Calculated properties

Formula	Space group	experiment	Theory	Result
cubic Ta₃MoC₄	Pm3̄m	-	HSE06	density of states within about 0.2 eV of the Fermi level 0.309 states/eV per atom
ST12 Si	-	Si (phase not stated): Debye temperature 625 K (100 to 300 K, calorimetric, chosen to fit specific heat at 100-300 K)	PBEsol	elastic Debye temperature 603.1 K
orthorhombic ZrWTi₂Si₄	Pmmm	-	PET-OMat-S (machine-learned potential)	formation energy -0.34 eV per atom
monoclinic Cs₄MgCdPb₂	C2/m	-	SOGGA	formation energy -0.12 eV per atom